Computed values

PBEsol+DMFT at 600 K with a fixed double counting, paramagnetic predicts that V5Mn4C2 (I4/mmm, tetragonal) (double counting: fixed, bands: pbesol, kelvin: 600) has a paramagnet's gap by DMFT of 0.0 eV, a mass enhancement by DMFT of 1.52, an electronic heat capacity coefficient γ by DMFT, per formula unit of 36.7 mJ/(mol K²), a paramagnet's largest lasting local moment along one axis by DMFT of 0.63 μB and a largest instantaneous local moment along one axis by DMFT of 2.10 μB.
r2SCAN predicts that the (110) surface of Ba10Mo10O29 (P4/m) has a surface energy of 1.31 J/m².
r2SCAN+rVV10 gives ZrNbCo4Sn2 (P4/mmm, tetragonal) a volume of 14.8 Å³ per atom.
HSE06 gives α-ferric fluoride a largest atomic moment of 4.12 μB, a magnetisation of 0.00 T and a lead of parallel spins over the best other order of -142 meV per magnetic atom. As measured, it has an ordered moment of 4.45 μB (rhombohedral, for Fe, neutron diffraction) and a saturation magnetisation of 0.004 T (300 K, weak ferromagnetic moment).
r2SCAN+U predicts that a (10-14) slab of SrNi(SeO4)2 (R-3, rhombohedral) has an ionization potential of 7.88 eV.
r2SCAN gives TaMoO (P2_1, monoclinic) a calculated band gap of 0.00 eV.
r2SCAN gives Mg2Ta7V2Be32C26 (P4/mmm, tetragonal) a largest atomic moment of 0.90 μB, a magnetisation of 0.00 T, a size of the spin polarisation at Fermi level of 0.00 % and a lead of parallel spins over the best other order of -34 meV per magnetic atom.
optB88-vdW gives Nb2SeS2 (C222_1, orthorhombic) a largest atomic moment of 1.00 μB, a magnetisation of 0.00 T and a lead of parallel spins over the best other order of -25 meV per magnetic atom.
r2SCAN+rVV10 gives BiRuTaO7 (P-1) a largest atomic moment of 1.38 μB, a magnetisation of 0.00 T and a lead of parallel spins over the best other order of -131.6 meV per magnetic atom.
r2SCAN+rVV10 gives LaCr3As3 (R3m) a volume of 19.9 Å³ per atom.
r2SCAN gives Fe4CoSiB2 (I4/mcm, tetragonal) a volume of 9.7 Å³ per atom.
r2SCAN with spin-orbit coupling, self-consistent gives Fe4C (P6122) a self-consistent anisotropy constant K in r2SCAN of 2.07 MJ/m³ and a self-consistent anisotropy energy per magnetic atom in r2SCAN of 0.172 meV.
r2SCAN predicts that Sr2NiPd6 (R-3m, rhombohedral) has a shear modulus of 26 GPa and a Young's modulus of 73 GPa.
r2SCAN+rVV10 predicts that GaSn3As5 (P3m1, trigonal) has a formation energy of -0.13 eV per atom.
r2SCAN+U predicts that Zn3VO5 (P2_1, monoclinic) (remark: the magnetic order is undecided) has a largest atomic moment of 0.75 μB, a magnetisation of 0.10 T and a lead of parallel spins over the best other order of 0.0 meV per magnetic atom.
r2SCAN predicts that SrHfSnS5 (C2/m, monoclinic) has a formation energy of -1.38 eV per atom.
r2SCAN predicts that Ti3CdB4 (P-6m2) has a volume of 11.2 Å³ per atom.
r2SCAN predicts that MgReN3 (Cc, monoclinic) has a bulk modulus of 71 GPa.
r2SCAN gives SrCr3Ga5 (Pnma, orthorhombic) a formation energy of -0.16 eV per atom.
r2SCAN gives TlAgS (Pnma, orthorhombic) a density of 7.85 g/cm³, an energy above competing phases of 12 meV/atom and a cohesive energy of 2.92 eV/atom.
r2SCAN+U predicts that lammerite (cupric arsenate) (P2_1/c, monoclinic) has a density of 5.34 g/cm³ and an energy above competing phases of 18 meV/atom. Measurements on Cu3(AsO4)2 (P21/c) find a density of 5.18 g/cm³ (lammerite).
r2SCAN+rVV10 predicts that Fe2SBr2 (Pnma) has a largest atomic moment of 3.37 μB, a magnetisation of 0.00 T and a lead of parallel spins over the best other order of -98 meV per magnetic atom.
r2SCAN+U predicts that Fe2AlO4 spinel (Fd-3m) has a volume of 10.2 Å³ per atom.
r2SCAN gives LiAlH4 (LAH) (Pnc2, orthorhombic) a shear modulus of 34 GPa and a Young's modulus of 81 GPa.